First-principles data

Q: What does r2SCAN give for Cu3RhTiHf (space group P4mm)?
A: The ρ is 10.01 g cm⁻³, the average nearest-neighbor distance is 2.621 angstrom, the a-axis lattice constant is 3.247 angstrom, the unit-cell parameter c is 8.182 angstrom and the Cu-site bond distance averaged over the first neighbor shell is 2.737 angstrom.

Q: What does vdW-DF3-opt1 give for Cu3PSe4 (space group I-42m)?
A: The minimum optical phonon frequency ω_min at the Γ point (imaginary modes negative) is 49.39 cm-1.